An O atom (bonded to 1 In, 1 Ga and 1 Zn; to 1 In, 1 Ga and 2 Zn without the defect; 2.84 Å from the defect) at an O vacancy holding one H (charge +1; as H on metal; the missing O was bonded to 2 In and 1 Ga; nearest metals In at 2.0 Å, In at 2.2 Å, Ga at 2.9 Å, Ga at 3.1 Å and Zn at 3.2 Å) in low-density amorphous InGaZnO4 (5.53 g/cm³) was studied in LAK on r2SCAN geometries (remark: such values missed their lab check; a learned potential made the glass), where its C_Q(¹⁷O) equals 4.47 MHz.